{"formula": "Li2TaNbO6", "sg": "R3", "case": "at 4.5 GPa", "xc": "DFT (PBEsol)", "theoretical E_gap [eV]": 3.57}
{"formula": "tetragonal Sr2MnFeO6", "sg": "P4/mmm, #123", "case": "(001) biaxial strain, ε = +0.75%", "xc": "DFT (PBEsol)", "V/N [Å³/atom]": 11.0}
{"formula": "orthorhombic HgMn2O4", "sg": "Fddd, #70", "xc": "PBE+U", "max. atomic spin moment ms [μB]": 3.880}
{"formula": "rocksalt zirconium(IV) carbide", "experiment": "formation enthalpy = -201.1 kJ/mol (298 K)", "xc": "PET-OMat-S (machine-learned potential)", "heat of formation [eV per atom]": -0.92}
{"formula": "tetragonal Li2Fe2PAs", "sg": "P4mm, #99", "case": "FM state", "xc": "DFT (PBE)", "net spin moment [μ_B/atom]": 0.06}
{"formula": "cubic gallium monoarsenide", "case": "biaxially strained by -2.4% in the (001) plane, cell otherwise fixed", "experiment": "unstrained GaAs (sphalerite, F-43m): band gap = 1.43 eV (at Γ)", "xc": "GW (G0W0 from PBE)", "theoretical Eg^dir [eV]": 0.963}
{"formula": "cubic Ba2YBiO6", "sg": "Fm-3m, #225", "case": "keeping the Ba2YNbO6 lattice", "xc": "HSE06@PBE", "theoretical E_gap [eV]": 4.51}
{"formula": "trigonal MoRu2Ir2Al4", "sg": "P3m1, #156", "case": "+3% uniaxial strain parallel to [0001]", "xc": "r2SCAN meta-GGA", "cell parameter a [Å]": 4.038, "unit-cell edge length c [Å]": 10.79, "ρ [g/cm3]": 8.614, "average distance from each atom to its closest neighbor [Å]": 2.492, "shortest bond length from Mo to its first coordination sphere [Å]": 2.489, "d_max from Mo to its first coordination shell [Å]": 2.702}
{"formula": "T1-phase sodium metaniobate", "case": "(001) biaxial strain, ε = -1.5%", "xc": "DFT (PBEsol)", "remark": "doubtful", "mh* (harmonic average over directions) [m_0]": 1.739}
{"formula": "GaNbC2", "sg": "P63mc", "case": "+3% biaxial strain in the (11-20) plane, other dimensions held", "xc": "WC", "remark": "doubtful: the gap is so narrow that the bands may be inverted", "mh* (harmonic average over directions) [m_0]": 0.719}
{"formula": "NaVO2", "sg": "C2/m", "case": "+1% biaxial strain in the (001) plane", "xc": "vdW-DF", "net spin moment [μ_B/atom]": 0.00}
{"formula": "Ti3NbSi2Ge2", "sg": "Pmmm", "case": "at 4 GPa", "xc": "r2SCAN meta-GGA", "V/N [Å³/atom]": 15.1}